Calculated properties

Cs2AgCuBr6 (I4/mmm), Ba substituting for Cs, 12.5% Ba by GGA-PBEsol (remark: doubtful: the moment doesn't fit the electron count, so bands are partly filled on this k-mesh) -> total magnetization of the cell 0.726 Bohr magnetons, maximum spin magnetic moment on a single atom 0.072 Bohr magnetons
Ba3Zr2TiO9 (P-3m1), Gd substituting for Ba (site 2 of 2), 1 in 9 by HSE06 (remark: doubtful) -> total magnetization of the cell 6.75 Bohr magnetons, maximum spin magnetic moment on a single atom 6.960 Bohr magnetons
Co2Mo3N (No. 213), neutral Mo vacancy, 24-atom supercell by HSE12s -> total magnetization of the cell 16.11 Bohr magnetons, maximum spin magnetic moment on a single atom 2.496 Bohr magnetons
SnHf2S2Se4 (No. 156), As incorporated on the Se sublattice (site 2 of 4), 1-in-16 replacement by HSE06+D3(BJ) (remark: doubtful) -> total magnetization of the cell 0.000 Bohr magnetons, maximum spin magnetic moment on a single atom 0.000 Bohr magnetons